Formula	Space group	Case	Method	Remark	Result	experimental value
C5H5NTe3	P-1	-	optPBE-vdW	-	mh* (harmonic average over directions) 1.056 m₀	-
rhombohedral ZrAl₂PbO₆	R32	-	LAK	-	mh* (harmonic average over directions) 1.429 m₀	-
trigonal SrLi₂Se₂	P3̄m1	-	WC	-	mh* (harmonic average over directions) 0.503 m₀; shear modulus (VRH average) 26.95 GPa; VRH-averaged elastic modulus E 65.77 GPa; elastic stiffness c11 71.75 GPa; elastic stiffness c12 19.05 GPa	-
Tl4MnSnF12	R-3m	-	GGA-PBEsol	-	mh* (harmonic average over directions) 2.455 m₀; max. atomic spin moment ms 2.678 μB	-
rhombohedral La₂MgSiSe₆	R3̄	-	r²SCAN	-	mh* (harmonic average over directions) 0.456 m₀; elastic stiffness c11 90.49 GPa; elastic stiffness c13 20.90 GPa; elastic stiffness c33 50.07 GPa; elastic stiffness c44 2.74 GPa	-
Nb2O5	C2/m	+3.38% shear strain between [100] and [010]	LMBJ	-	mh* (harmonic average over directions) 1.557 m₀	-
trigonal ZnS	P3m1	(101̄0) biaxial strain, ε∥ = +2%, ε⊥ = 0	r²SCAN	-	mh* (harmonic average over directions) 0.470 m₀; total energy per atom referenced to zero strain 8.209 meV/atom; half-trace of the in-plane stress tensor (compression negative) 3.453 GPa	unstrained ZnS (phase not stated): hole mass = 0.59 m_e
tetragonal Mg₂SnPb₂Se₅	I4mm	-	N12	-	mh* (harmonic average over directions) 0.221 m₀	-
monoclinic TaPb₂ScO₆	P2₁/c	-	GGA-PBEsol	doubtful	mh* (harmonic average over directions) 0.692 m₀	-
tetragonal SrBaCl₄	P4/mmm	-	GAM	doubtful	mh* (harmonic average over directions) 1.280 m₀	-
triclinic C₄H₄TlI₃N₂	P1̄	under 2 GPa pressure	HSEsol	doubtful	mh* (harmonic average over directions) 3.278 m₀	-
monoclinic CuNCO	P2₁/m	-	mTASK	-	mh* (harmonic average over directions) 1.660 m₀	-
Sr2ZrHfO6	Fm-3m	-	GGA-PBEsol	doubtful	mh* (harmonic average over directions) 1.262 m₀	-
triclinic PdS₂Br₆	P1̄	-	GLLB-SC	doubtful	mh* (harmonic average over directions) 1.071 m₀	-
trigonal Bi₄Mg₅Sr	P3̄m1	-	mTASK	-	mh* (harmonic average over directions) 0.214 m₀	-
rhombohedral Mg₃BeS₂Se₂	R3m	(101̄0) biaxial strain, ε∥ = -2.25%, ε⊥ = 0	rSCAN	-	mh* (harmonic average over directions) 0.631 m₀	-
monoclinic ScNa₂SbTe₄	P2/m	-	rMS-RPBEl	-	mh* (harmonic average over directions) 0.290 m₀	-
monoclinic SbCl₅	P2₁/c	under 1 GPa pressure	r2SCAN+D4	-	mh* (harmonic average over directions) 2.115 m₀	-
monoclinic AlSbSe	P2₁/m	-	r2SCAN+D3(BJ)	-	mh* (harmonic average over directions) 0.963 m₀; shear modulus (VRH average) 12.79 GPa; VRH-averaged elastic modulus E 31.55 GPa; νH 0.233	-
SiF4	C2/c	on the lattice of GeF4	LDA	doubtful	mh* (harmonic average over directions) 7.010 m₀	-
γ-GaSe	-	+1.5% strain applied along the [112̄0] axis	rev-vdW-DF2	-	mh* (harmonic average over directions) 0.163 m₀; total energy per atom referenced to zero strain 1.293 meV/atom; uniaxial stress (tension positive) 1.163 GPa	GaSe (phase not stated): hole mass = 0.5 m_e (density-of-states, approximate value, p-type, Hall constant)
rhombohedral Pb₄MgS₄Se	R3m	-	r²SCAN	-	mh* (harmonic average over directions) 0.185 m₀	-
orthorhombic C₈H₄Cr₂Te₈P₂	Cmce	-	rVV10	-	mh* (harmonic average over directions) 1.562 m₀; shear modulus (VRH average) 9.02 GPa; VRH-averaged elastic modulus E 23.08 GPa; νH 0.280	-
hexagonal PbGeTeO₆	P6̄c2	-	mBJ	-	mh* (harmonic average over directions) 0.768 m₀	-
monoclinic ZrHfMg₂N₄	P2/m	(001) biaxial strain, ε∥ = +2%, ε⊥ = 0	rev-vdW-DF2	-	mh* (harmonic average over directions) 0.496 m₀	-
tetragonal HgZn₂S₂Te	I4̄m2	under 1.5 GPa pressure	GGA-PBEsol	-	mh* (harmonic average over directions) 0.150 m₀	-
MgPbP2	I-42d	+1.6% uniaxial strain along [001]	GGA-PBEsol	-	mh* (harmonic average over directions) 0.146 m₀; median of the energy distribution of optical transitions 2.544 eV; total energy per atom referenced to zero strain 0.819 meV/atom; uniaxial stress (tension positive) 0.648 GPa	-
monoclinic C₃BrN	P2₁/m	under 8 GPa pressure	rev-vdW-DF2	doubtful	mh* (harmonic average over directions) 0.931 m₀	-
CdIn2S4	R-3m	-	rSCAN	-	mh* (harmonic average over directions) 0.921 m₀	CdIn2S4 (Fd-3m): hole mass = 0.3 m_e
monoclinic Cu₂SiSe₃	Cc	under biaxial strain of -2.4% in the (010) plane	LDA+U	-	mh* (harmonic average over directions) 0.243 m₀	-
monoclinic Zn₃Cd₂Mg₃O₈	Cm	-	GGA-PBEsol	doubtful	mh* (harmonic average over directions) 0.780 m₀	-
triclinic GaAlP₂Te₄Se₄	P1	+0.5% strain applied along the [100] axis	HSE	doubtful	mh* (harmonic average over directions) 0.526 m₀	-